crystal  space group  system  functional  result
GeAsSe  #52  +2.25% uniaxial strain along [010]  HSE06+D3(BJ)  calculated VBM–CBM gap 2.3 eV
ZrSnBr$_8$  #3  -  r²SCAN+D3(BJ)  calculated VBM–CBM gap 1.9 eV
Lu$_2$C$_3$N$_6$  #155  +0.75% biaxial strain in the (10-10) plane  DFT-r2SCAN  calculated VBM–CBM gap 4.0 eV
Na2CaSiSe4  I-42m  -  N12  lowest ω$_{opt}$(Γ) (< 0 if imaginary) 61.05 1/cm; ⟨ε$_∞$⟩ 5.582; zero-frequency electronic refractive index (directional average) 2.362; n$_e$ − n$_o$ 0.074